Within r²SCAN, Pb2GeSiTe8 (space group C2/m) (remark: without LO-TO splitting) is found to have a highest optical phonon frequency at Γ of 219 cm^-1.